First-principles data

OH-terminated m-ZrO2(-111) (4.5 bridging OH nm⁻²), surface Zr atom (bonded to 7 O and H; 1.2 Å below the adsorbate-free surface's top heavy atom) beside intact adsorbed SiH2(NHtBu)2, 0.75 nm⁻² coverage | r2SCAN+rVV10 (remark: a bond of the surface opens) | distance from Zr to its nearest bonded O neighbour: 2.10 Å | length of the longest zirconium–oxygen bond: 2.36 Å | d(Zr–H): 2.26 Å
isolated Si adatom on Ta(100) | transition-state theory on PBEsol with r2SCAN+rVV10's prefactor (remark: the same calculation in r2SCAN+rVV10 missed its lab check on barriers; the prefactor is assumed, and may be tenfold off) | per-path rate constant for adatom exchange with a surface atom at 25 °C: 1.3e-28 s⁻¹ | per-path rate constant for adatom exchange with a surface atom at 100 °C: 2.1e-20 s⁻¹ | per-path rate constant for adatom exchange with a surface atom at 250 °C: 4.6e-11 s⁻¹ | per-path rate constant for adatom exchange with a surface atom at 400 °C: 7e-06 s⁻¹